DFT results

GeSi₆C (space group No. 160), +2.4% uniaxial strain along [1-100], other dimensions held / r2SCAN / density of electronic states g(E) within roughly 0.2 eV on either side of the Fermi level: 0.037 states/eV per atom / energy difference ΔE with respect to the unstrained lattice: 5.975 meV atom⁻¹ / uniaxial stress σ (positive in tension): 4.303 GPa
Ca₄AsSbO (space group No. 107), +0.8% biaxial strain in the (100) plane / MACE-MPA-0 (machine-learned potential) / lowest q = 0 optical phonon frequency ν_opt (minus sign if imaginary): 75.83 1/cm
Ir₄Ga₃Si (space group No. 123) / PBEsol (remark: without LO-TO splitting) / highest Γ-point phonon frequency: 408 1/cm
ordered NaCaAs₀.₅P₀.₅ (space group No. 115) / evGW0@r2SCAN / calculated band gap: 2.82 eV